{"formula": "monoclinic Ni16Mg7PbO32", "sg": "C2, monoclinic", "case": "element: Ni", "xc": "PBEsol+U+V (U and V by linear response)", "largest magnetic moment on any atom calculated with PBEsol+U+V [Bohr magnetons]": 1.66}
{"formula": "Ca3FeAlZr2SiO12", "sg": "I-42d", "case": "element: Fe", "xc": "PBEsol+U+V (U and V by linear response)", "largest magnetic moment on any atom calculated with PBEsol+U+V [Bohr magnetons]": 3.69}
{"formula": "orthorhombic Nb3CaO6", "sg": "Immm, orthorhombic", "case": "element: Nb", "xc": "PBEsol+U+V (U and V by linear response)", "largest magnetic moment on any atom calculated with PBEsol+U+V [Bohr magnetons]": 0.40}
{"formula": "monoclinic VZnO3", "sg": "C2/c, monoclinic", "case": "element: V", "xc": "PBEsol+U+V (U and V by linear response)", "largest magnetic moment on any atom calculated with PBEsol+U+V [Bohr magnetons]": 0.81}
{"formula": "SrFe2O(PO4)2", "sg": "Pnma", "case": "element: Fe", "xc": "PBEsol+U+V (U and V by linear response)", "largest magnetic moment on any atom calculated with PBEsol+U+V [Bohr magnetons]": 3.96}
{"formula": "triclinic CuLu3O6", "sg": "P-1, triclinic", "case": "element: Cu", "xc": "PBEsol+U+V (U and V by linear response)", "largest magnetic moment on any atom calculated with PBEsol+U+V [Bohr magnetons]": 0.00}